Computed values

Ta2Fe7NiRh2 in P21, No. 4, dopant pair: middle by PBEsol => minimum Ni–Ni separation 4.034 Å
Zr6NiSi5 in C2/m, No. 12, near pair by r2SCAN => minimum Ni–Ni separation 2.456 Å
Co16Ni2P9 in P1, No. 1, dopants far apart by r2SCAN (remark: doubtful) => minimum Ni–Ni separation 3.781 Å